1. GaAlSb2 in R3m: r2SCAN Frohlich coupling (hole) 0.086, Frohlich coupling (electron) 0.037
2. Lu₂Ti₂O₇ in P2₁: r2SCAN (remark: signs depend on the cell's orientation) piezoelectric strain coefficient (d34) -2.3 pC/N, piezoelectric strain coefficient (d36) 1.9 pC/N